According to rev-vdW-DF2, SiH2Cl* on CoSi2(111) (Si-terminated) with 5.4 Co per nm² pre-adsorbed (1.12 nm² cell) has a nearest-neighbour Si_ads–Co_surf distance of 2.26 Å, a shortest adsorbate-surface Si-Si bond length of 2.72 Å, a nearest-neighbour H_ads–Co_surf distance of 1.64 Å, a nearest-neighbour Cl_ads–Co_surf distance of 2.37 Å, a length of the Si–H bond in the adsorbed state of 1.67 Å and a length of the Si–Cl bond in the adsorbed state of 2.18 Å. According to rev-vdW-DF2, SiH3/CoSi(100) (Co/Si termination, acac precoverage 2.6 × 10¹⁴ cm⁻²) (1.56 nm² cell, acac: acetylacetonate) has a nearest-neighbour Si_ads–Co_surf distance of 2.26 Å, a shortest adsorbate-surface Si-Si bond length of 2.69 Å, a nearest-neighbour H_ads–Co_surf distance of 1.58 Å and a longest Si-H bond length in the adsorbate of 1.71 Å.